Simulation summary

Formula; System; Method; Remark; Result
atomic F adsorbed on α-cristobalite SiO2(101) with 2.4 OSiMe3 and 2.4 OH per nm²; adsorbate density 0.61 nm^-2; rev-vdW-DF2//r2SCAN+rVV10; "not checked against measurements; distant slab atoms move, so it may depend on the cell's size; one of several forms of this termination; at best metastable, as a reacted form is lower in r2SCAN+rVV10"; "electronic adsorption energy ΔE_ads, exothermic negative -1.64 eV; binding energy relative to ½ F2 (negative = more stable than ½ F2) -0.46 eV"
SiCl4 on TiN(111) covered by a full layer of O at the positions the next N atoms would take; molecularly adsorbed at 1.08 per nm²; vdW-DF2; "not checked against measurements; an idealized termination"; electronic adsorption energy ΔE_ads, exothermic negative -0.40 eV
InMe3 adsorbed on bare monoclinic HfO2(-111); molecularly adsorbed at 0.76 per nm²; RPBE-D3//r2SCAN+rVV10; not checked against measurements; electronic adsorption energy ΔE_ads, exothermic negative -1.03 eV
SiCl4 on β-Si3N4(0001) with surface coverages of 6.0 OH/nm² and 6.0 NH/nm²; molecularly adsorbed at 0.67 per nm²; RPA+rSE@PBEsol//r2SCAN+rVV10; "not checked against measurements; the surface is metastable, as it has a lower form"; electronic adsorption energy ΔE_ads, exothermic negative -0.38 eV
InEt3 adsorbed on bare β-Ga2O3(010); molecularly adsorbed at 0.73 per nm²; HSE06-D3//r2SCAN+rVV10; "not checked against measurements; partly dissociated, with a bond stretched by over 18%; the surface is metastable, as it has a lower form; at best metastable, as a reacted form is lower in r2SCAN+rVV10; a bond of the surface opens"; electronic adsorption energy ΔE_ads, exothermic negative -2.57 eV
ZrCl4 on Si(111) terminated by one CH3 group per surface Si atom; molecularly adsorbed at 0.87 per nm²; rev-vdW-DF2//r2SCAN+rVV10; not checked against measurements; electronic adsorption energy ΔE_ads, exothermic negative -0.34 eV
SiFI3 on (110)-oriented tetragonal MoSi2 with a mixed Mo/Si terminating layer; -; rev-vdW-DF2; this method missed its lab check; "adsorbate binding energy (negative = attractive) -3.13 eV; formation energy (gas-phase reference states: HF, SiH4, HI, H2) -6.30 eV"
HCl adsorbed on chlorinated rutile TiO2(110), with 2.6 terminal Cl and 2.6 bridging Cl per nm²; coverage 0.87 per nm², intact; ωB97M-V//r2SCAN+rVV10; "not checked against measurements; depends on the slab's thickness"; electronic adsorption energy ΔE_ads, exothermic negative -0.56 eV
CO2 adsorbed on Al/Ni-terminated NiAl(110); -; RPBE//rev-vdW-DF2; the same calculation in rev-vdW-DF2 missed its lab check; "adsorbate binding energy (negative = attractive) 0.19 eV; formation energy (gas-phase references: H2O, CH4, H2) 2.21 eV"
adsorbed TaCl5 on a bare α-Al2O3 (0001) surface; molecularly adsorbed at 0.73 per nm²; ωB97M-V//r2SCAN+rVV10; not checked against measurements; electronic adsorption energy ΔE_ads, exothermic negative -3.16 eV
O3 adsorbate on dimerized Si0.5Ge0.5(100), 2×1 reconstruction, every dimer atom carrying exactly one H; molecularly adsorbed at 0.82 per nm²; r2SCAN+rVV10; "not checked against measurements; one random arrangement of the alloy; at best metastable, as a reacted form is lower in r2SCAN+rVV10; a bond of the surface opens"; electronic adsorption energy ΔE_ads, exothermic negative -3.12 eV
MoBr4(ads) on Zn-precovered Mo(110) with an Zn areal density of 14.3 × 10^14 cm⁻²; A = 1.12 nm²; rev-vdW-DF2; this method missed its lab check on clean surfaces; adsorbate binding energy (negative = attractive) -2.35 eV
adsorbed SiF2 on Ir(111); -; rev-vdW-DF2; this method missed its lab check; "adsorbate binding energy (negative = attractive) -3.16 eV; formation energy (gas-phase references: HF, SiH4, H2) -4.26 eV"
imidazole adsorbed on bare W(110); molecularly adsorbed at 0.88 per nm²; vdW-DF2; the same calculation in r2SCAN+rVV10 missed its lab check; electronic adsorption energy ΔE_ads, exothermic negative -1.13 eV
RuO4 adsorbed on Ru(0001) precovered with 7.9 CO per nm²; 1.02 nm² cell; RPBE//rev-vdW-DF2; "the same calculation in rev-vdW-DF2 missed its lab check on clean surfaces; a bond is so stretched that an adsorbate may be little more than its pieces; an adsorbed state may be short-lived; it may split as it lands; a ligand has nearly left the adsorbed molecule"; "adsorbate binding energy (negative = attractive) -0.34 eV; change in adsorption energy relative to the clean surface (positive = weaker binding) 2.51 eV"
adsorbed C2H2 on Rh(111); -; optB88-vdW//rev-vdW-DF2; the same calculation in rev-vdW-DF2 missed its lab check; "adsorbate binding energy (negative = attractive) -2.71 eV; formation energy w.r.t. CH4(g) + H2(g) 1.72 eV"